DFT results

r²SCAN predicts that a nitrogen–lithium defect pair (N(O)–Li(i)) in monoclinic HfO2 [P2_1/c, No. 14] (energetically preferred configuration in each charge state) (remark: the pair may not be bound; the supercell may bias an open shell's anisotropy; not checked against measurements) has a lowest principal value of the elastic dipole tensor for q = +3, E_F = E_VBM (positive = expansive) of 2.7 eV, an intermediate principal value of the force dipole tensor (elastic dipole, positive for dilation of the crystal) in the +3 charge state, E_F at the valence band top of 6.9 eV and a largest principal value of the elastic dipole tensor in charge state +3 with the Fermi level at the VBM (positive for lattice expansion) of 12.9 eV.

r²SCAN predicts that Ge on La's site next to interstitial H in hexagonal La2O3 [P-3m1] (in its lowest form at each charge) (remark: not checked against measurements) has a lowest principal value of the elastic dipole tensor for q = +2, E_F = E_VBM (positive = expansive) of -7.1 eV, an intermediate principal value of the force dipole tensor (elastic dipole, positive for dilation of the crystal) in the +2 charge state, E_F at the valence band top of -4.9 eV and a largest principal value of the elastic dipole tensor in charge state +2 with the Fermi level at the VBM (positive for lattice expansion) of 8.8 eV.

r²SCAN predicts that a silicon–hydrogen defect pair (Si(Al)–H(i)) in α-Al2O3 (energetically preferred configuration in each charge state) (remark: the supercell may bias an open shell's anisotropy; not checked against measurements) has a lowest principal value of the elastic dipole tensor for q = -1, E_F = E_VBM (positive = expansive) of 8.8 eV, an intermediate principal value of the force dipole tensor (elastic dipole, positive for dilation of the crystal) in the -1 charge state, E_F at the valence band top of 20.2 eV and a largest principal value of the elastic dipole tensor in charge state -1 with the Fermi level at the VBM (positive for lattice expansion) of 20.2 eV.

HSE06 gives a tantalum dopant on a hafnium site in ordered Hf0.5Zr0.5O2 [Pc, No. 7] (ordered alloy, ground-state structure in each charge state) (remark: the supercell may bias an open shell's anisotropy; not checked against measurements) a lowest principal value of the force dipole tensor at defect charge q = 0 (positive when it dilates the crystal) of -3.2 eV, an intermediate eigenvalue of the elastic dipole tensor in charge state 0 (positive for lattice expansion) of -2.4 eV and a P_1 in the 0 charge state (elastic dipole principal values ordered P_1 ≥ P_2 ≥ P_3, positive for dilatation of the crystal) of -1.3 eV.

r²SCAN gives the oxygen interstitial in 2H-AlN (minimum-energy geometry along the jump path) (remark: not checked against measurements) a lowest principal value of the force dipole tensor at defect charge q = 0 (positive when it dilates the crystal) of 7.2 eV, an intermediate eigenvalue of the elastic dipole tensor in charge state 0 (positive for lattice expansion) of 11.7 eV and a P_1 in the 0 charge state (elastic dipole principal values ordered P_1 ≥ P_2 ≥ P_3, positive for dilatation of the crystal) of 17.2 eV.

HSE06 predicts that a vacancy of In next to a vacancy of P in zinc-blende InP [F-43m] (in its lowest form at each charge) has a lowest principal value of the elastic dipole tensor for q = +1, E_F = E_VBM (positive = expansive) of 1.1 eV, an intermediate principal value of the force dipole tensor (elastic dipole, positive for dilation of the crystal) in the +1 charge state, E_F at the valence band top of 2.2 eV and a largest principal value of the elastic dipole tensor in charge state +1 with the Fermi level at the VBM (positive for lattice expansion) of 4.6 eV.

r²SCAN predicts that B on Ga's site next to interstitial N in wurtzite GaN [P63mc] (in its lowest form at each charge) (remark: not checked against measurements) has a lowest principal value of the force dipole tensor at defect charge q = 0 (positive when it dilates the crystal) of -9.9 eV, an intermediate eigenvalue of the elastic dipole tensor in charge state 0 (positive for lattice expansion) of -7.1 eV and a P_1 in the 0 charge state (elastic dipole principal values ordered P_1 ≥ P_2 ≥ P_3, positive for dilatation of the crystal) of 12.0 eV.

HSE06 gives a gallium monovacancy in CuAu-I ordered In0.5Ga0.5As (ordered alloy, ground-state structure in each charge state) (remark: the spin is unsure; not checked against measurements) a lowest principal value of the elastic dipole tensor for q = -1, E_F = E_VBM (positive = expansive) of -4.7 eV, an intermediate principal value of the force dipole tensor (elastic dipole, positive for dilation of the crystal) in the -1 charge state, E_F at the valence band top of -4.6 eV and a largest principal value of the elastic dipole tensor in charge state -1 with the Fermi level at the VBM (positive for lattice expansion) of -1.9 eV.

HSE06 predicts that a gallium–vacancy defect pair (Ga(Si)–V(Si)) in diamond cubic Si [Fd-3m, No. 227] (minimum-energy geometry along the jump path) (remark: the same calculation in r2SCAN missed its lab check) has a lowest principal value of the force dipole tensor at defect charge q = 0 (positive when it dilates the crystal) of -12.5 eV, an intermediate eigenvalue of the elastic dipole tensor in charge state 0 (positive for lattice expansion) of -4.6 eV and a P_1 in the 0 charge state (elastic dipole principal values ordered P_1 ≥ P_2 ≥ P_3, positive for dilatation of the crystal) of 2.1 eV.

DD-r2SCAN predicts that Li on Ga's site in zinc-blende GaP [F-43m] (in its lowest form at each charge) (remark: not checked against measurements) has a lowest principal value of the elastic dipole tensor for q = -1, E_F = E_VBM (positive = expansive) of -3.2 eV, an intermediate principal value of the force dipole tensor (elastic dipole, positive for dilation of the crystal) in the -1 charge state, E_F at the valence band top of 2.8 eV and a largest principal value of the elastic dipole tensor in charge state -1 with the Fermi level at the VBM (positive for lattice expansion) of 2.8 eV.

HSE06 gives a fluorine–nitrogen defect pair (F(O)–N(O)) in bixbyite In2O3 [Ia-3, No. 206] (energetically preferred configuration in each charge state) (remark: not checked against measurements) a lowest principal value of the force dipole tensor at defect charge q = 0 (positive when it dilates the crystal) of 3.4 eV, an intermediate eigenvalue of the elastic dipole tensor in charge state 0 (positive for lattice expansion) of 4.5 eV and a P_1 in the 0 charge state (elastic dipole principal values ordered P_1 ≥ P_2 ≥ P_3, positive for dilatation of the crystal) of 5.5 eV.

r²SCAN predicts that C on N's site next to a vacancy of N in BN [F-43m] (in its lowest form at each charge) (remark: not checked against measurements) has a lowest principal value of the elastic dipole tensor for q = +2, E_F = E_VBM (positive = expansive) of 10.1 eV, an intermediate principal value of the force dipole tensor (elastic dipole, positive for dilation of the crystal) in the +2 charge state, E_F at the valence band top of 15.5 eV and a largest principal value of the elastic dipole tensor in charge state +2 with the Fermi level at the VBM (positive for lattice expansion) of 18.9 eV.

HSEsol gives Sc on Si's site in α-quartz SiO2 [P3221] (in its lowest form at each charge) (remark: the supercell may bias an open shell's anisotropy; not checked against measurements) a lowest principal value of the force dipole tensor at defect charge q = 0 (positive when it dilates the crystal) of 1.0 eV, an intermediate eigenvalue of the elastic dipole tensor in charge state 0 (positive for lattice expansion) of 1.8 eV and a P_1 in the 0 charge state (elastic dipole principal values ordered P_1 ≥ P_2 ≥ P_3, positive for dilatation of the crystal) of 9.7 eV.

r²SCAN predicts that the carbon interstitial in beta-Ga2O3 (minimum-energy geometry along the jump path) (remark: a rival form or path lies close; not checked against measurements) has a lowest principal value of the elastic dipole tensor for q = +4, E_F = E_VBM (positive = expansive) of 9.3 eV, an intermediate principal value of the force dipole tensor (elastic dipole, positive for dilation of the crystal) in the +4 charge state, E_F at the valence band top of 17.7 eV and a largest principal value of the elastic dipole tensor in charge state +4 with the Fermi level at the VBM (positive for lattice expansion) of 22.8 eV.

DD-r2SCAN predicts that a boron–vacancy defect pair (B(Si)–V(O)) in hafnon (HfSiO4) (energetically preferred configuration in each charge state) (remark: the supercell may bias an open shell's anisotropy; not checked against measurements) has a lowest principal value of the force dipole tensor at defect charge q = 0 (positive when it dilates the crystal) of -12.8 eV, an intermediate eigenvalue of the elastic dipole tensor in charge state 0 (positive for lattice expansion) of -8.0 eV and a P_1 in the 0 charge state (elastic dipole principal values ordered P_1 ≥ P_2 ≥ P_3, positive for dilatation of the crystal) of -3.6 eV.

HSE06 predicts that a nitrogen–vacancy defect pair (N(O)–V(O)) in tetragonal GeO2 (energetically preferred configuration in each charge state) (remark: not checked against measurements) has a lowest principal value of the elastic dipole tensor for q = +1, E_F = E_VBM (positive = expansive) of 0.2 eV, an intermediate principal value of the force dipole tensor (elastic dipole, positive for dilation of the crystal) in the +1 charge state, E_F at the valence band top of 7.1 eV and a largest principal value of the elastic dipole tensor in charge state +1 with the Fermi level at the VBM (positive for lattice expansion) of 11.0 eV.

HSE06 gives a boron–oxygen defect pair (B(C)–O(C)) in 4H-SiC (energetically preferred configuration in each charge state) (remark: not checked against measurements) a lowest principal value of the force dipole tensor at defect charge q = 0 (positive when it dilates the crystal) of 2.4 eV, an intermediate eigenvalue of the elastic dipole tensor in charge state 0 (positive for lattice expansion) of 5.1 eV and a P_1 in the 0 charge state (elastic dipole principal values ordered P_1 ≥ P_2 ≥ P_3, positive for dilatation of the crystal) of 19.9 eV.

r²SCAN gives O on N's site next to P on Si's site in beta-Si3N4 [P63/m] (in its lowest form at each charge) (remark: the pair may not be bound; not checked against measurements) a lowest principal value of the elastic dipole tensor for q = +2, E_F = E_VBM (positive = expansive) of -6.5 eV, an intermediate principal value of the force dipole tensor (elastic dipole, positive for dilation of the crystal) in the +2 charge state, E_F at the valence band top of -4.6 eV and a largest principal value of the elastic dipole tensor in charge state +2 with the Fermi level at the VBM (positive for lattice expansion) of -2.9 eV.

HSE06 predicts that a gallium substitutional in C [Fd-3m, No. 227] (energetically preferred configuration in each charge state) has a lowest principal value of the elastic dipole tensor for q = +1, E_F = E_VBM (positive = expansive) of 28.0 eV, an intermediate principal value of the force dipole tensor (elastic dipole, positive for dilation of the crystal) in the +1 charge state, E_F at the valence band top of 28.0 eV and a largest principal value of the elastic dipole tensor in charge state +1 with the Fermi level at the VBM (positive for lattice expansion) of 38.2 eV.

HSE06 predicts that a hydrogen–hydrogen defect pair (H(i)–H(i)) in ZrSiO4 [I4_1/amd, No. 141] (energetically preferred configuration in each charge state) (remark: the pair may not be bound; not checked against measurements) has a lowest principal value of the elastic dipole tensor for q = +2, E_F = E_VBM (positive = expansive) of 3.8 eV, an intermediate principal value of the force dipole tensor (elastic dipole, positive for dilation of the crystal) in the +2 charge state, E_F at the valence band top of 6.2 eV and a largest principal value of the elastic dipole tensor in charge state +2 with the Fermi level at the VBM (positive for lattice expansion) of 7.4 eV.

r²SCAN gives a gold dopant on a titanium site in C54 TiSi2 (remark: not checked against measurements) a lowest eigenvalue of the elastic dipole tensor (positive for lattice expansion) of 0.4 eV, an intermediate eigenvalue of the elastic dipole tensor (positive for lattice expansion) of 2.6 eV and a maximum eigenvalue of the elastic dipole tensor P_ij (positive = expansive) of 6.8 eV.

DD-r2SCAN predicts that the hydrogen interstitial in baddeleyite (ZrO2) (energetically preferred configuration in each charge state) (remark: not checked against measurements) has a lowest principal value of the elastic dipole tensor for q = +1, E_F = E_VBM (positive = expansive) of -2.7 eV, an intermediate principal value of the force dipole tensor (elastic dipole, positive for dilation of the crystal) in the +1 charge state, E_F at the valence band top of 0.0 eV and a largest principal value of the elastic dipole tensor in charge state +1 with the Fermi level at the VBM (positive for lattice expansion) of 5.2 eV.

r²SCAN predicts that Al on Ni's site in MnP-type NiSi [Pnma] (remark: not checked against measurements) has a lowest eigenvalue of the elastic dipole tensor (positive for lattice expansion) of 6.2 eV, an intermediate eigenvalue of the elastic dipole tensor (positive for lattice expansion) of 9.0 eV and a maximum eigenvalue of the elastic dipole tensor P_ij (positive = expansive) of 11.0 eV.

DD-r2SCAN predicts that a tungsten–vacancy defect pair (W(In)–V(Ga)) in InGaZnO4 [P2/m, No. 10] (ordered cation arrangement, most stable geometry at each charge q) (remark: the supercell may bias an open shell's anisotropy; not checked against measurements) has a lowest principal value of the elastic dipole tensor for q = +1, E_F = E_VBM (positive = expansive) of -1.2 eV, an intermediate principal value of the force dipole tensor (elastic dipole, positive for dilation of the crystal) in the +1 charge state, E_F at the valence band top of 2.8 eV and a largest principal value of the elastic dipole tensor in charge state +1 with the Fermi level at the VBM (positive for lattice expansion) of 5.6 eV.